HSE06 hybrid DFT run on arsenic, two-dimensional structure, +3% uniaxial strain in its plane, at right angles to a shortest lattice vector finished: E_vac − E_VBM = 4.5 eV